{"compound": "Mo(110), with half a layer of O in threefold hollows (2×1)", "system": "surface Mo atom (bonded to O and 10 Mo, and to N of the adsorbate; 1.0 Å below the adsorbate-free surface's top heavy atom) beside intact adsorbed 1,2,4-triazole, coverage 0.89 per nm²", "method": "RPBE ΔSCF on r2SCAN+rVV10 geometries", "remark": "its lab check passed, but had no case like this", "BE(Mo 3d5/2) relative to the Fermi edge with single-line experimental calibration [eV]": 228.15, "binding energy offset of the molybdenum 3d5/2 photoemission peak from the substrate's own peak [eV]": 0.25}